Simulation summary

crystal; system; method; remark; electronic energy of reaction [eV]; thermodynamic driving force as ΔG of reaction at 200 °C, each gas at 1 bar [eV]; thermodynamic driving force as ΔG of reaction at 300 °C, each gas at 1 bar [eV]; thermodynamic driving force as ΔG of reaction at 400 °C, each gas at 1 bar [eV]
gas-to-solid reaction forming one Mo(s) from MoF6(g) and 3/2 N2H4(g), with 3/2 N2(g) and 6 HF(g) as by-products; -; RPBE//rev-vdW-DF2; this method missed its lab check, putting depositions too far uphill; 0.53; -3.17; -3.87; -4.57
the reaction 3 Ir(acac)(CO)2(g) + 5 SiH3N(CH3)2(g) → Ir3Si5(s) + 3 CH3C(O)CHCCH2(g) + 2 CH3NCH2(g) + 3 HCN(g) + 9 CO(g) + 35/2 H2(g); acac: acetylacetonate; r2SCAN+rVV10//rev-vdW-DF2; this method missed its lab check, putting depositions too far uphill; 21.28; 0.70; -2.85; -6.42
the reaction Ni(iPr-dad)2(g) + 4 SiH3Cl(g) → NiSi2(s) + iPr-dad(g) + CH3CHCH2(g) + CH2CCH2(g) + 2 SiCl2(g) + 2 HCN(g) + 8 H2(g); iPr-dad: 1,4-diisopropyl-1,4-diazabutadiene; rev-vdW-DF2; this method missed its lab check, putting depositions too far uphill; 7.69; -0.30; -1.73; -3.17
reaction Ru(cod)(CO)3(g) + 19 H2O(g) → Ru(s) + 11 CO2(g) + 25 H2(g); cod: 1,5-cyclooctadiene; r2SCAN+rVV10//rev-vdW-DF2; this method missed its lab check, putting depositions too far uphill; 9.92; -2.80; -4.52; -6.31
reaction RhH(PF3)4(g) → Rh(s) + 4 PF3(g) + 1/2 H2(g); -; r2SCAN+rVV10//rev-vdW-DF2; this method missed its lab check, putting depositions too far uphill; 2.78; -0.04; -0.57; -1.08
reaction Ir(EtCp)(cod)(g) + SiCl4(g) + 9/2 H2(g) → IrSi(s) + cyclo[C(CHCH3)CHCHCHCH](g) + 2 C2H4(g) + C2H2(g) + 2 CH4(g) + 4 HCl(g); cod: 1,5-cyclooctadiene; r2SCAN+rVV10//rev-vdW-DF2; this method missed its lab check, putting depositions too far uphill; 3.91; 0.54; -0.17; -0.87
reaction Ir(acac)(CO)2(g) + 19/2 O3(g) → Ir(s) + 3 CO2(g) + 4 CO(g) + 19/2 O2(g) + 7/2 H2O(g); acac: acetylacetonate; RPBE//rev-vdW-DF2; this method missed its lab check, putting depositions too far uphill; -29.93; -36.73; -38.12; -39.48
the reaction 1/2 IrAl(s) + AlH(CH3)2(g) → 1/2 IrAl3(s) + 1/4 C(s) + 7/4 CH4(g); -; rev-vdW-DF2; this method missed its lab check, putting depositions too far uphill; -1.92; -1.93; -1.95; -1.97
reaction 12 Al3Ti(s) + [Al(N(CH3)2)3]2(g) → 6 AlN(s) + 12 TiC(s) + 32 Al(s) + 18 H2(g); -; optB88-vdW//rev-vdW-DF2; this method missed its lab check, putting depositions too far uphill; -14.06; -27.90; -29.91; -31.94
the reaction 2 Ni(Me-amd)2(g) + SiH3CH3(g) → Ni2Si(s) + 2 HMe-amd(g) + 2 CH3NCCH2(g) + 2 CH2NH(g) + 3/2 H2(g) + CH3(g); HMe-amd: N,N'-dimethylacetamidine, Me-amd: N,N'-dimethylacetamidinate; optB88-vdW//rev-vdW-DF2; this method missed its lab check, putting depositions too far uphill; 3.88; -0.58; -1.42; -2.25
reaction Co(acac)2(g) + 2 SiH4(g) → CoSi2(s) + 2 CH3CCH(g) + C2H4(g) + 2 CO(g) + 3 H2(g) + 2 H2O(g); acac: acetylacetonate; r2SCAN+rVV10//rev-vdW-DF2; this method missed its lab check, putting depositions too far uphill; 5.38; -0.01; -1.05; -2.08
reaction Ti(N(CH3)2)4(g) + Si2H6(g) → TiSi2(s) + 4 CH3NCH2(g) + 5 H2(g); -; rev-vdW-DF2; this method missed its lab check, putting depositions too far uphill; 4.43; -0.61; -1.50; -2.40
reaction Cu(acac)2(g) + 28/9 Al(CH3)3(g) → CuAl2(s) + 10/9 Al(acac)(CH3)2(g) + 8/9 CH2CCHCCH(g) + 16/9 CO(g) + 4/3 H2(g) + 16/3 CH4(g); acac: acetylacetonate; r2SCAN+rVV10//rev-vdW-DF2; this method missed its lab check, putting depositions too far uphill; 0.29; -3.60; -4.31; -5.01
reaction 48/13 Al3Ta(s) + Ta((CH3)3CN)(N(CH3)2)3(g) → 23/13 Al4C3(s) + 4 AlN(s) + 61/13 TaC(s) + 27/2 H2(g); -; optB88-vdW//rev-vdW-DF2; this method missed its lab check, putting depositions too far uphill; -12.37; -21.82; -23.14; -24.50
reaction Ti(C6H6)2(g) + AlH3(N(CH3)3)(g) → TiAl(s) + 11/6 C6H6(g) + N(CH3)3(g) + CH4(g); -; rev-vdW-DF2; this method missed its lab check, putting depositions too far uphill; -1.75; -2.73; -2.97; -3.21
reaction Sc(N(CH3)2)3(g) + 3 [Al(CH3)2Cl]2(g) + 3 H2(g) → Al3Sc(s) + 3 Al(CH3)Cl2(g) + 3 HCN(g) + 12 CH4(g); -; rev-vdW-DF2; this method missed its lab check, putting depositions too far uphill; 1.32; -5.76; -7.19; -8.58